First-principles data

a-InGaZnO$_4$ at a low density of 4.75 g/cm³, O vacancy holding one H (charge 0; as H on metal; the missing O was bonded to 1 In, 1 Ga and 1 Zn; nearest metals In at 1.8 Å, Zn at 2.0 Å, Ga at 2.3 Å, In at 3.7 Å and Zn at 4.1 Å) by HSE06 (remark: not checked against measurements; a learned potential made the glass) -> energy relative to the average of the states with one more and one fewer electron (positive means this form is never stable) 0.34 eV